DFT results

* InGaZnO4 (amorphous, quench rate = 3 K/ps), In atom (bonded to 6 O; 3.61 Å from the defect) at an O vacancy holding one H (charge +1; as H on metal; the missing O was bonded to 2 In and 1 Ga; nearest metals Ga at 1.9 Å, In at 2.0 Å, In at 2.4 Å, Ga at 3.3 Å and Zn at 3.4 Å): DFT (r2SCAN) (remark: such values missed their lab check, which had only other elements; a learned potential made the glass) QCC C_Q for In-115 212 MHz, electric field gradient asymmetry parameter 0.46
* amorphous SiO2 of low density, one CO molecule, at one cell's bottleneck, in a ring of 9 Si and 9 O atoms, centred 2.88 Å from the nearest atom of the undisturbed glass, closest contact C to O 2.85 Å: r²SCAN+rVV10 (remark: the glass is a bond-switching model) length of the jump through the saddle point 5.0 Å, maximum net host-atom displacement Δr_max for the jump 0.1 Å, hopping barrier for that one jump from its shallower minimum, using coarser settings 0.07 eV, saddle-point energy of that single hop relative to its lower-energy endpoint (lower-precision settings) 0.12 eV
* amorphous InGaZnO_x (In/Ga/Zn molar ratio 2/2/1), Zn atom (bonded to 3 O; 3.44 Å from the defect) at interstitial H (charge -1; as H on metal; nearest metals In at 1.8 Å, In at 2.1 Å, Ga at 3.3 Å, Zn at 3.4 Å and In at 3.6 Å): DFT (r2SCAN) (remark: not checked against measurements; a learned potential made the glass; usually not the lowest form at this charge; without the cell's charged background, about 0.2 eV higher per unit of positive charge; with the core hole its sign may differ) initial-state Zn 1s core-level binding energy shift relative to the Zn average in the defect-free film -0.03 eV, initial-state Zn 1s core-level shift (CLS) from the same atom's binding energy in the pristine structure -0.14 eV
* amorphous In-Ga-Zn oxide (In:Ga:Zn = 2:1:2), O atom (bonded to 3 In and 1 Ga; 2.84 Å from the defect) at an O vacancy holding two H (charge 0; as two H on metals; the missing O was bonded to 2 In, 1 Ga and 1 Zn; nearest metals Zn at 1.9 Å, In at 2.2 Å, Ga at 2.3 Å, In at 2.6 Å and Zn at 3.1 Å): DFT (r2SCAN) (remark: such values missed their lab check; a learned potential made the glass; includes a lasting rearrangement of the glass) C_Q (e²qQ/h) of ¹⁷O 1.37 MHz, electric field gradient asymmetry parameter 0.81